First-principles data

Within PBEsol, interstitial Ag (Ag_{i}) in anatase TiO2 (I41/amd, #141) (in the lowest-lying minimum on its diffusion path) (remark: not checked against measurements) is found to have a defect relaxation volume in charge state +2 at EF = E_VBM of 10.9 Å^3 and a V_rel (q = +2, EF = CBM) of 8.5 Å^3.
Within DD-r²SCAN, the Y-Y pair (Y_{Al}–Y_{Al}) in alpha-Al2O3 (R-3c, #167) (most stable configuration of each charge state) (remark: not checked against measurements) is found to have a defect relaxation volume in charge state -1 at EF = E_VBM of 28.7 Å^3 and a V_rel (q = -1, EF = CBM) of 20.6 Å^3.
Within HSE06, Mg on In's site next to Mo on In's site in bixbyite In2O3 (Ia-3) (in its lowest form at each charge) (remark: not checked against measurements) is found to have a defect relaxation volume in charge state +1 at EF = E_VBM of -7.9 Å^3 and a V_rel (q = +1, EF = CBM) of -1.9 Å^3.
The F-Zn pair (F_{i}–Zn_{Ga}) in wurtzite GaN (P63mc, #186) (most stable configuration of each charge state) was studied in HSE06 (remark: not checked against measurements), where its relaxation volume of the defect with charge 0 equals 11.8 Å^3, its formation energy sensitivity to equibiaxial tensile strain in the (001) plane for the defect with charge 0, ∂E_form/∂ε equals -264 meV/%, its strain derivative of the defect formation energy for uniaxial stress along [100] (tensile strain positive), charge state 0, minimum over defect orientations equals -139 meV/% and its strain sensitivity of the defect formation energy under [100] uniaxial tensile stress, signed maximum over orientations (q = 0) equals -35 meV/%.